DFT results

According to MACE-MPA-0 (machine-learned potential), Au4 Ba1 La1 Pd6 in Immm, No. 71 has a cell volume per atom of 20.6 Å³ per atom. According to hybrid DFT (HSE06), BeCd3Te4 in P-43m has a crystal density of 5.623 g/cc, an avg. NN distance r_NN of 2.617 Å, a cell length a of 6.324 Å and a mean Te NN distance of 2.489 Å. According to M06-HF, Cd2 Pb2 Se3 Te1 in Pm, No. 6 has a theoretical electronic band gap of 5.73 eV. At the hybrid DFT (HSE06) level, CaMo2O4 in I41/amd (+1.2% uniaxial strain along [100]) shows a cell volume per atom of 12.2 Å³ per atom.